Computed values

| Formula | Symmetry | Method | Shear modulus [GPa] | Young's modulus [GPa] | Poisson ratio | Density [g/cm³] | Hydrostatic bulk modulus [GPa] | Universal anisotropy index |
|---|---|---|---|---|---|---|---|---|
| Ni₆Zn₂N | P4/mmm | r²SCAN | 77.7 | 206 | 0.33 | 8.62 | 197 | 0.32 |
| Y₃ZrZn₄ | P4/mmm | r²SCAN | 37.1 | 95.3 | 0.29 | 5.99 | 74.0 | 1.1 |
| CsB₇O₁₀(OH)₂ | C2/c | r²SCAN | 15.7 | 41.1 | 0.31 | 2.58 | 33.6 | 4.3 |
| C10H8CdN6Se2 | P21/c | r2SCAN+rVV10 | 4.8 | 12.8 | 0.34 | 2.40 | 13.2 | 3.8 |
| C30H20Co2N6O8 | P-1 | r2SCAN+rVV10 | 8.6 | 22.3 | 0.29 | 1.85 | 15.7 | 4.6 |
| Sc₂OSe₂ | C2/m | r²SCAN | 37.5 | 94.8 | 0.27 | 4.32 | 64.8 | 0.61 |
| Ti₃Rh₂Pd | P4/mmm | r²SCAN | 61.8 | 166 | 0.35 | 8.37 | 180 | 0.25 |
| Mg2Al3MoS8 | R-3m | r²SCAN | 37.7 | 98.8 | 0.31 | 2.97 | 86.8 | 1.1 |
| MgRuRhSn | F4̄3m | r²SCAN | 98.2 | 248 | 0.26 | 9.32 | 172 | 0.06 |
| TiCoNiZn | F4̄3m | r²SCAN | 84.9 | 218 | 0.29 | 7.79 | 170 | 0.88 |
| WO(PO₄) | C2/c | r2SCAN+U | 60.7 | 146 | 0.20 | 5.68 | 49.1 | 5.2 |
| BaNiIn6 | P4/mmm | r²SCAN | 27.3 | 69.9 | 0.28 | 7.16 | 53.0 | 0.05 |
| Zr₃Ni₄As₄ | Pm | r²SCAN | 67.5 | 175 | 0.30 | 7.56 | 143 | 0.13 |
| ScMg3Cu8 | R3m | r²SCAN | 40.7 | 108 | 0.33 | 6.11 | 108 | 0.56 |
| TaV₃Se₈ | P6̄m2 | r2SCAN+rVV10 | 25.7 | 64.3 | 0.25 | 6.37 | 33.4 | 4.1 |
| C₁₂H₁₄N₂O₃S | P1̄ | r2SCAN+rVV10 | 5.5 | 14.6 | 0.32 | 1.51 | 12.4 | 5.2 |